Computed values

compound; case; theory; remark; kinetic energy left in the outward centre-of-mass motion of SiHO once free of the surface, estimated for a recoil of 10.34 eV [eV]; kinetic energy left in the outward centre-of-mass motion of SiHO once free of the surface, estimated for a recoil of 10.73 eV [eV]
Si0.5Ge0.5(100)-(2×1):H, one H per dimer atom, with an added O areal density of 1.6 nm⁻²; recoil ejection of SiHO from the surface, outward-normal kick to the whole SiHO group incl. shared ligands, 2 Si-Ge and 1 O-Si bonds to the surface, Si 1.36 Å below the highest atom, 1.22 nm² cell, 0 K; r²SCAN molecular dynamics; not checked against measurements; 0.80; 1.43